Simulation summary

single Mo adatom on 1.5%-biaxially-tensile-strained monolayer WSe2 / r2SCAN+rVV10 / distance to the closest Se atom at the energetically most favorable site: 2.82 Å / Δz from the clean surface's topmost atom, at the most stable binding site: 2.05 Å / QTAIM (Bader) charge at the minimum-energy site: 0.36 e / absolute Hirshfeld spin moment of the adatom at its most stable site: 4.96 μB